Calculated properties

Calculations on AgPt4Ca (#216) with PET-OMat-S (machine-learned potential) yield a longitudinal sound velocity vl (polycrystalline) of 3.776 km/s, a transverse elastic wave velocity in the polycrystal of 1.770 km/s and a Debye temperature from elastic wave velocities of 225.2 K.
Calculations on AuMgF5 (#2) with AM05 (remark: without LO-TO splitting) yield a highest-frequency Γ mode without LO–TO splitting of 628 cm-1.
Calculations on Ga3PtIr2 (#123) with MS-PBEl (remark: doubtful: the cell isn't fully relaxed) yield a formation energy of -0.4 eV atom⁻¹.
With DFT-PBEsol, we obtain for NiSn2SrF8 (#10) a lowest Γ-point phonon frequency excluding acoustic modes (imaginary reported as negative) of -144.4 cm-1.
With HSE06+D3, we obtain for Ga2Te2ClBr (#8) (in the Al2Te2ClBr lattice) an electron band mass of 0.36 m0.
With DFT-PBEsol, we obtain for RuNi3Nb8 (#12) a density of states N(E) averaged over approximately EF ± 0.4 eV of 0.979 states/eV per atom, a G_VRH of 50.58 GPa, a VRH Young's modulus of 140.1 GPa, a Poisson's ratio νH in the Hill approximation of 0.385, a longitudinal sound velocity vl (polycrystalline) of 5.429 km/s and a transverse elastic wave velocity in the polycrystal of 2.349 km/s.
Calculations on Ga6InN5As2 (#160) with DFT-PBEsol yield a density of states N(E) averaged over approximately EF ± 0.4 eV of 0.120 states/eV per atom.
With DFT-PBEsol, we obtain for Co3Ga (I4/mmm) a net magnetization of 0.9 Bohr magnetons per atom.
With r²SCAN+D3(BJ), we obtain for Cd2TeCl2 (#164) a density ρ of 5.386 g/cm^3, a mean NN distance of 2.762 Å, a lattice parameter along the a axis of 4.092 Å, a c of 8.999 Å and an average of the 7 shortest interatomic distances from the Cd site of 3.016 Å.
Calculations on niobium tetratelluride (#124) (+0.75% (100) biaxial strain) with BLYP yield a computed bandgap energy of 0.0 eV. In experiments on unstrained NbTe4 (P4/mcc), the band gap is 0 eV (metallic, no gap).
Calculations on Al4LiNa3C4 (#187) with hybrid DFT (HSE06) yield a volume of 15 Å^3/atom.
Calculations on C6H10Br2N2Pt (#14) with rVV10 yield a harmonic average of the effective mass of holes over crystal directions of 4.662 m0.
With hybrid DFT (HSE06), we obtain for Ti3Se (Cmcm) a lowest Γ-point phonon frequency excluding acoustic modes (imaginary reported as negative) of 109.7 cm-1.
Calculations on Sc3LaAs4Se4 (#6) (+0.75% (010) biaxial strain) with GW (G₀W₀@r²SCAN) yield a computed smallest valence-to-conduction band gap at the same k-point of 0.960 eV.
Calculations on Zn2RbCl5 (#5) with WC yield a volume of 27 Å^3/atom.
With DFT (r2SCAN), we obtain for CuLi4Br5 (#160) (+1% axial strain in the [11-20] direction) a harmonic average of the effective mass of holes over crystal directions of 1.305 m0, a ΔE vs. the undeformed cell of 0.104 meV per atom and a σ (uniaxial, tension positive) of 0.266 GPa.